{"compound": "Mn6Co5Ga", "space_group": "#65", "method": "r2SCAN", "volume per atom [Å³/atom]": 12}
{"compound": "BaInAlTe4", "space_group": "#125", "method": "r²SCAN+rVV10", "volumetric mass density [g/cm3]": 5.05, "energy relative to competing phases [meV per atom]": 3, "cohesive energy of the solid [eV/atom]": 3.67}
{"compound": "silicon ditelluride (SiTe2)", "space_group": "#72", "method": "rev-vdW-DF2", "volumetric mass density [g/cm3]": 4.67, "energy relative to competing phases [meV per atom]": 43, "D(E_F) [per eV per atom]": 0.06, "measured": "SiTe2 (CdI2 type, P-3m1): density = 4.39 g/cm³ (pycnometry)"}
{"compound": "YPaO4", "space_group": "#141", "method": "r2SCAN", "volumetric mass density [g/cm3]": 8.26, "energy relative to competing phases [meV per atom]": -156, "cohesive energy of the solid [eV/atom]": 7.66}
{"compound": "Ca2NbO4", "space_group": "Pbam", "method": "r²SCANh", "volume per atom [Å³/atom]": 13}
{"compound": "SrV4O8", "space_group": "C2/m", "method": "HSE06", "volume per atom [Å³/atom]": 14}
{"compound": "Sr3Ga2O6", "space_group": "#139", "system": "(101) face", "method": "r2SCAN", "γ_surf [J m-2]": 0.9}
{"compound": "FeS2Cl5", "space_group": "#1", "method": "a test of r²SCAN's magnetic order (no splitting calculated)", "remark": "not an altermagnet", "HSE06-calculated average altermagnetic (AM) splitting of opposite-spin bands [eV]": 0.000}
{"compound": "NbAu", "space_group": "#67", "method": "the RPA on the bulk modulus (on r²SCAN's orbitals)", "RPA bulk modulus [GPa]": 181}
{"compound": "HfRh6Si3P", "space_group": "#187", "method": "r2SCAN", "formation energy [eV/atom]": -0.9}
{"compound": "ReTeS", "space_group": "F-43m", "method": "r²SCAN+rVV10", "volumetric mass density [g/cm3]": 8.98, "energy relative to competing phases [meV per atom]": -30, "cohesive energy of the solid [eV/atom]": 4.97}
{"compound": "rock-salt barium oxide", "space_group": "#225", "method": "AFQMC on cohesion (against r²SCAN)", "change in cohesive energy on going from DFT to auxiliary-field QMC [eV/atom]": -0.08}
{"compound": "Rb2LiNbS4", "space_group": "#70", "method": "G0W0 from HSE06", "min. E_g^dir (G0W0, HSE06 start) [eV]": 4.41, "E_g^dir − E_g (HSE06+G0W0) [eV]": 0.00}
{"compound": "Rb2SnO2", "space_group": "P212121", "method": "r2SCAN", "magnetic moment per atom [μB per atom]": 0.0}
{"compound": "YCuSn", "space_group": "#186", "method": "r2SCAN", "formation energy [eV/atom]": -0.7}
{"compound": "Ca3HgBi2", "space_group": "#164", "system": "(0001) face", "method": "r2SCAN", "γ_surf [J m-2]": 0.4}